- rhombohedral Cl₃Ni [R3̄]: LDA+U net magnetization 0.2 μB/atom
- trigonal Bi₂S₃ [P31c], (0001) biaxial strain, ε = +1.6%: HSE06 unit-cell parameter a 9.460 Å, lattice parameter c 7.114 Å, ρ_calc 6.194 g/cc, average nearest-neighbour interatomic distance 2.548 Å, minimum first-shell coordination distance d_min of S 2.519 Å, lattice strain perpendicular to the (0001) planes -0.228 %; vs experiment: unstrained Bi2S3 (bismuthinite, Pnma): density = 6.8 g/cm³ (specific gravity of mineral)
- tetragonal Br₅ClRb₂Zr [I4mm]: HSE06 calculated minimum vertical band gap 3.960 eV
- C15 LaOs₂: PBEsol DOS within ~0.2 eV of EF 1.254 states/eV per atom